Formula & Symmetry & System & Theory & Remark & Result \\
\hline
Mo3VS3Se5 & P3m1 & - & rev-vdW-DF2 & - & density of states within about 0.4 eV of the Fermi level 0.267 states/eV per atom; spin polarisation near the Fermi level -15.37 %; largest spin moment on one atom 0.643 μB \\
MgHf2C & R3m, No. 160 & - & r²SCAN & - & volume 18.2 Å³/atom \\
Fe2CoPt3 & P2/m & - & PET-OMat-S (machine-learned potential) & - & lowest optical phonon at the zone centre (negative if imaginary) 68.48 cm⁻¹ \\
C2H6Zn & P21/c, No. 14 & external pressure of 4 GPa & r2SCAN+D3(BJ) & without LO-TO splitting & highest zone-center phonon 3157 cm-1 \\
C12H12S4 & P21/c & - & HSE06+D3(BJ) & - & theoretical smallest direct gap 2.448 eV; hole mass (harmonic mean over directions) 0.884 m_e \\
RbMgBiCl6 & P312, No. 149 & external pressure of 3 GPa & GGA-PBEsol & - & volume 27.1 Å³/atom \\
Fe5Pt3 & I4/mmm, No. 139 & - & BLYP & - & magnetic moment 1.84 μB/atom \\
SnSi4Ge4C & Cm, No. 8 & - & r2SCAN+SOC & - & formation energy 0.20 eV/atom \\